Computed values

Q: What does r2SCAN meta-GGA give for ordered PbHf₀.₅Ti₀.₅O₃ (No. 87) (remark: doubtful)?
A: The mean electron mass is 0.92 m_e.

Task: estimate the PET-OMat-S (machine-learned potential) result for TaV₃O₈ (No. 65).
Answer: lowest optical phonon at the zone centre (negative if imaginary) 66.94 cm⁻¹

Task: estimate the r2SCAN meta-GGA result for Cs₄HgNi₃F₁₂ (No. 166).
Answer: volume 17.0 Å³/atom

Task: estimate the DFT (PBE) result for CuPt-ordered In₀.₅Ga₀.₅Sb.
Answer: lattice constant a 4.546 Å, lattice constant c 22.31 Å, density 5.341 g/cm³, mean distance to the nearest neighbour 2.741 Å, shortest distance from In to its first shell of neighbours 2.823 Å and longest distance from In to its first shell of neighbours 2.867 Å